Computed values

crystal  symmetry  functional  result
hexagonal ordered Hg$_{0.25}$Cd$_{0.75}$  P6$_3$/mmc  r²SCAN  shear modulus μ 11 GPa; Young's modulus (Y) 30 GPa
WRu4Ga3  Im-3m  r²SCAN  total magnetic moment per atom 0.00 μB/atom